r2SCAN gives an extra K atom in amorphous TeO2 (charge +1, mean over cells' lowest sites) (remark: this method missed its lab check; a learned potential made the glass) a distance between K and the closest atom of 2.47 Å.